Computed values

Formula  Case  Theory  Remark  Result
amorphous SiO2 with a methylated surface, used as a model of SiOCH, having 2.8 Si-CH3 and 1.4 OH per square nanometer  reaction C-H* + RuO4 → C-(RuO4·H)* at a full inhibitor layer of butyltrihydroxysilane (bound by Si(nBu)(OH)3 → SiC4H11O3* + H*; 2.8 per nm²), less one molecule per cell,, 1.45 nm² cell, gas at 10 Pa  transition-state theory on optB88-vdW//r2SCAN+rVV10  not checked against measurements; one patch of a glass that a learned potential made; the slab may have a lower form; with estimated vibrations  Arrhenius activation energy for reaction from the adsorbed state (250 °C) 1.19 eV; log10 of the surface reaction rate constant relative to the adsorbed state, k in s⁻¹, T = 250 °C -0.9; log10 of the rate constant of the reverse reaction in s⁻¹ at 250 °C -0.7; log10 of the reaction probability per surface collision at 250 °C -9.4
OH-terminated amorphous InGaZnO4 (6.9 OH nm⁻²)  Cl atom (bonded to Si; one of 2 alike) of intact adsorbed Si2Cl6, coverage 0.86 per nm²  HSE06 ΔSCF on r2SCAN+rVV10 geometries  not checked against measurements; one small patch, and a learned potential made the glass; the surface is metastable, as it has a lower form; at best metastable, as a reacted form is lower; a bond of the surface opens  Cl 2p3/2 CLS vs. Si-bonded Cl in gas-phase Si2Cl6 -1.91 eV